{"compound": "rhombohedral Au2AgSn4(10-11) surface", "space_group": "R-3m", "system": "film thickness 11.6 Å", "method": "r2SCAN-L", "density of states within about 0.2 eV of the Fermi level [states/eV per atom]": 0.435}
{"compound": "TaSe4", "space_group": "P4/mcc", "system": "(110) surface, 8.3 Å film", "method": "GAM", "remark": "doubtful: it includes the strain energy of another functional's geometry", "surface energy [J/m2]": -0.13}
{"compound": "orthorhombic Mg3Ga13", "space_group": "Amm2", "method": "LDA", "remark": "doubtful", "density of states within about 0.4 eV of the Fermi level [states/eV per atom]": 0.407}
{"compound": "tetragonal Nb14MoRh", "space_group": "P4/mmm", "system": "neutral vacant Nb site (site 2 of 5), 32-site supercell, all Δμ = 0 relative to the elemental phases", "method": "LAK", "remark": "doubtful: it includes the strain energy of another functional's geometry", "defect formation energy [eV]": 1.64}